{"compound": "BMgNaO3", "space_group": "C2/c, monoclinic", "system": "uniaxially strained by -0.5% along [100]", "method": "PBE", "longest distance from Mg to its first shell of neighbours [Å]": 2.137, "mean transverse strain [%]": 0.072}
{"compound": "wurtz-stannite Cu2MgSe4Si", "system": "uniaxially strained by -4.5% along [100]", "method": "r2SCAN", "longest distance from Mg to its first shell of neighbours [Å]": 2.577, "mean transverse strain [%]": 1.468}
{"compound": "GeMg2O6Si", "space_group": "Cc, monoclinic", "system": "+1.2% biaxial strain parallel to (010)", "method": "PBEsol", "longest distance from Mg to its first shell of neighbours [Å]": 2.447, "strain normal to the (010) plane [%]": -0.953}
{"compound": "ordered Mg0.5Zn0.5O", "space_group": "C2/m, monoclinic", "system": "+3% biaxial strain parallel to (001)", "method": "PBEsol", "longest distance from Mg to its first shell of neighbours [Å]": 2.174, "strain normal to the (001) plane [%]": -2.203}
{"compound": "Mg6O5S", "space_group": "P2/m, monoclinic", "system": "uniaxially strained by -1.5% along [010]", "method": "PBEsol", "longest distance from Mg to its first shell of neighbours [Å]": 2.354, "mean transverse strain [%]": 0.352}
{"compound": "Ca3F8Mg", "space_group": "Cmmm, orthorhombic", "system": "-1% biaxial strain parallel to (010)", "method": "PBE", "longest distance from Mg to its first shell of neighbours [Å]": 2.281, "strain normal to the (010) plane [%]": 0.482}
{"compound": "MgSn5O6", "space_group": "Pm", "system": "at 7.5 GPa", "method": "r²SCAN+D3(BJ)", "longest distance from Mg to its first shell of neighbours [Å]": 1.988, "change in volume [%]": -14.69}
{"compound": "MgTiGeO5", "space_group": "Amm2", "system": "+1.5% biaxial strain in the (100) plane", "method": "PBEsol", "longest distance from Mg to its first shell of neighbours [Å]": 2.250, "strain normal to the (100) plane [%]": -1.042}
{"compound": "GeMg2N4Sn", "space_group": "Pc, monoclinic", "system": "uniaxially strained by -1% along [001]", "method": "PBEsol", "longest distance from Mg to its first shell of neighbours [Å]": 2.110, "mean transverse strain [%]": 0.287}
{"compound": "Mg5ZnO6", "space_group": "C2/m", "system": "+2.4% biaxial strain in the (001) plane", "method": "PBEsol", "longest distance from Mg to its first shell of neighbours [Å]": 2.162, "strain normal to the (001) plane [%]": -1.547}
{"compound": "CdMgO8W2", "space_group": "P2, monoclinic", "method": "r2SCAN", "remark": "doubtful", "longest distance from Mg to its first shell of neighbours [Å]": 2.217}
{"compound": "MgPb2S2Se", "space_group": "Imm2, orthorhombic", "system": "-3% biaxial strain parallel to (001)", "method": "PBEsol", "longest distance from Mg to its first shell of neighbours [Å]": 2.851, "strain normal to the (001) plane [%]": 2.273}